Simulation summary

SrIrZn (Imma)
functional: DFT-r2SCAN
density: 9.817 g/cm³
average nearest-neighbor distance ⟨dNN⟩: 2.840 Å
unit-cell parameter a: 5.462 Å
b-axis lattice constant: 5.734 Å
lattice constant c: 7.458 Å
avg. NN distance at the Ir site (12 neighbors): 2.979 Å

InB4N3P2 (Cm)
functional: DFT-PBEsol
density: 4.392 g/cm³
average nearest-neighbor distance ⟨dNN⟩: 1.719 Å
unit-cell parameter a: 10.93 Å
b-axis lattice constant: 2.692 Å
lattice constant c: 8.387 Å
β (conventional cell): 126.6 degrees